Within r2SCAN meta-GGA, cleavage through a sheet of Pd on Ru sites in the (0001) plane of Ru [P63/mmc] (3.95 Pd per nm² or 1 per 4 primitive cells of the plane, neutral cell, cut between atomic planes 2.13 Å apart) is found to have a decohesion energy without relaxation at a separation of 2.2 Å beyond the equilibrium interplanar spacing of 4.867 J/m² and an unrelaxed W_sep at large separation of 5.310 J/m².

Within r2SCAN meta-GGA, cleavage along a (10-10) plane doped with Pt at Ta sites in tantalum(III) nitride (TaN) [P-6m2, #187] (WC structure type, 2.95 Pt/nm² = 1 per 4 primitive 2D cells, no net cell charge, interplanar spacing at the cut 1.70 Å, terminations N and Ta on the two faces) (remark: r2SCAN probably overstates the clean faces' magnetism) is found to have an unrelaxed W_sep at large separation of 4.624 J/m².